DFT results

SrCaMgAsSb [No. 36] by PBEsol (remark: doubtful: two programs disagree under PBEsol) => orientationally averaged effective hole mass (harmonic average) 1.310 m_e
W2CrSe4Te2 [No. 156] by mTASK (remark: not the ground state; doubtful) => orientationally averaged effective hole mass (harmonic average) 1.440 m_e